First-principles data

r2SCAN+rVV10 gives initially bare GaN(10-10), after replacing 2 N by 3 O at 6.1 places per nm² (in-plane supercell area: 0.99 nm2) a number of broken back bonds per cell of 0.
PBEsol predicts that the Ru-Al compound Ru2Al3 (space group I4/mmm, tetragonal) (Os2Al3 structure, under uniaxial tensile stress along [110]) has a true axial stress σt under 1% tensile strain of 3.04 GPa, a true axial stress σt under 2.5% tensile strain of 7.35 GPa, a true axial stress σt under 5% tensile strain of 13.8 GPa and a true axial stress σt under 7.5% tensile strain of 19.1 GPa.
r2SCAN on r2SCAN+rVV10 geometries gives an N atom (in C4H12N2Ti; bonded to 2 C and Ti, and to W of the surface) of the adsorbed product of the step Ti(NMe2)3* → Ti(NMe2)2* + NMe2* (earlier: Ti(NMe2)4 dissociates at its bond to NMe2) on bare W(110) (coverage 0.88 per nm²) (remark: the product may have lower forms) a Bader charge on N in the ground state of -1.26 e, a Bader charge of N with the core hole (hole charge included) of -1.21 e and a ΔN_Bader of the adsorbate (core-hole state minus ground state, overestimates charge transfer) of 0.69.
HSE06 on r2SCAN geometries predicts that a Zn atom (bonded to 4 O at 1.93 to 2.02 Å) in amorphous In-Ga-Zn oxide (In:Ga:Zn = 1:1:4) (defect-free, quenched sample 6) (remark: such values missed their lab check; a learned potential made the glass) has a ⁶⁷Zn quadrupolar coupling constant C_Q of 12.1 MHz.
rev-vdW-DF2 gives the reaction SiHCl3* → SiHCl2* + Cl* on Si-terminated Mo3Si(110) precovered with 8.9 Cl per nm² (periodic surface cell of 1.35 square nanometres) (remark: not checked against measurements; the layer rearranges into a higher form than its reference, and a lower one may exist) a surface reaction energy ΔE, each adsorbate in its own cell of 1.99 eV.
harmonic transition-state theory on rev-vdW-DF2 gives the step Ir(1,5-COD)(Cp)* + O* ⟶ Ir(cyclo[CCH2CH2CHCHCH2CH2CH])(Cp)* + OH* on the (100) surface of Ir (cod: 1,5-cyclooctadiene) (remark: this method missed its lab check on barriers; an adsorbate's ring lies on the surface, and has nearly left its metal; a lower path, on which other bonds change too, may exist; a much lower path may exist) a lg(k_rev/s⁻¹) at 300 °C, site-normalised, unit coverages of -30.3.
RPBE gives Ge at the Rh(111)/α-quartz SiO2(0001) coincidence interface with O-terminated SiO2 (one solute per 0.81 nm² of interface, lattice-matched at 13:4 surface cells with a 13.9° twist, mismatch strain of -1.5% and -1.5% taken up by SiO2) (remark: not checked against measurements; an idealized interface, with no sites tried inside the SiO2; may depend strongly on the coverage) an E_seg at the most favorable segregation site, relative to a substitutional site in bulk Rh (negative if bound) of -1.19 eV.
rev-vdW-DF2 predicts that the reaction Si2H6* → 2 SiH3* on Mo(110) precovered with 7.1 F per nm² (1.12 nm² cell) (remark: this method missed its lab check on clean surfaces' barriers; the layer rearranges into a higher form than its reference, and a lower one may exist; an adsorbed state may be short-lived; no saddle, and the path may rise further) has a maximum of the proposed path's energy profile (separately adsorbed products set to zero) of 0.05 eV.
transition-state theory with Eckart tunneling on ωB97M-V//ωB97X-D3(BJ) predicts that the metathesis reaction Al(C2H5)3 + SiCl(CH3)3 → Al(C2H5)2Cl + Si(CH2CH3)(CH3)3 in the gas phase (remark: not checked against measurements) has a common logarithm of the limiting high-pressure reaction probability per collision at 100 °C of -18.3, a common logarithm of the limiting high-pressure reaction probability per collision at 200 °C of -15.9, a common logarithm of the limiting high-pressure reaction probability per collision at 300 °C of -14.3 and a common logarithm of the limiting high-pressure reaction probability per collision at 400 °C of -13.1.
r2SCAN gives the Si(C)–V(C) pair in 4H-SiC (4H polytype, charge -1, C1 symmetry, atom: the defect's Si, with 4 Si as neighbours) an Einstein wavenumber ν̃_E in the stiffest direction with the remaining atoms held fixed of 510 cm^-1, a second-highest vibrational wavenumber from the single-atom partial Hessian (all other atoms frozen) of 499 cm^-1 and a ν̃_E (softest axis, all other atoms fixed) of 451 cm^-1.
rev-vdW-DF2 predicts that RhCl adsorbed on silicon-terminated RhSi(011) with the MnP structure (lattice axes b < a < c) and a precoverage of 3.8 Cl per nm² (periodic surface cell of 1.58 square nanometres) has a d_min(Rh–Si), adsorbate Rh to surface Si of 2.21 Å, a shortest Rh_ads–Rh_surf distance of 2.67 Å, a d_min(Cl–Rh), adsorbate Cl to surface Rh of 2.74 Å and a Rh–Cl bond length in the adsorbate of 2.29 Å.
DD-PBE0 on HSE06 geometries gives S(O) in hafnium zirconium oxide HfZrO4 (space group Pc, monoclinic) (polar orthorhombic phase, Hf and Zr in alternate (001) planes, charge -1, spin 1/2, on the O site with 1 Hf and 2 Zr at a mean 2.11 Å, about C1 symmetry, nucleus: Zr with 6 O at 2.10 to 2.38 Å and 1 S at 2.37 Å, with the most spin) (remark: hardly checked against measurements for such a metal; the orbital term is left out, and may be large; the isotropic part lacks core polarization) a ⁹¹Zr dipolar hyperfine term T (A∥ = a_iso + 2T) of 11.0 MHz.